DFT results

r2SCAN on HSE06 geometries run on wurtzite aluminium nitride in P6₃mc, no. 186, B_Al-Li_Al associate, charge -1, spin 1/2, about C1 symmetry, nucleus: Al with 4 N at 1.87 to 1.95 Å, 1.95 Å from the atom with the most spin finished: aluminum-27 nuclear quadrupole coupling eQV_zz/h = 5.11 MHz, spin density integrated over the atom's Voronoi cell = -0.003 electrons
HSE06 run on alpha-aluminium oxide in R3̄c, no. 167, C_Al-Mg_Al associate, charge -1, spin 1/2, about C1 symmetry, nucleus: Al with 6 O at 1.76 to 2.08 Å, 2.9 Å from the atom with the most spin finished: aluminum-27 nuclear quadrupole coupling eQV_zz/h = -7.72 MHz, electric field gradient asymmetry parameter = 0.66, spin density integrated over the atom's Voronoi cell = 0.005 electrons, local s-channel spin population (PAW-sphere projection) = 0.002 electrons, PAW-sphere p spin population of the atom = 0.002 electrons, d-orbital spin population in the atom's PAW sphere = 0.001 electrons
PBEsol on HSE06 geometries run on α-quartz SiO2 in P3221, Al on Si's site next to interstitial K, charge +1, spin 1/2, about C1 symmetry, nucleus: Al with 4 O at 1.68 to 1.79 Å, part of the defect, 1.79 Å from the atom with the most spin (remark: HSE06, which gave the structure, may spread the hole too far) finished: aluminum-27 nuclear quadrupole coupling eQV_zz/h = 13.0 MHz, spin density integrated over the atom's Voronoi cell = -0.008 electrons